Simulation summary

1. AuGaTe2 (I-42d), +3.6% uniaxial strain along [110]: DFT (PBEsol) mean transverse strain -1.194 %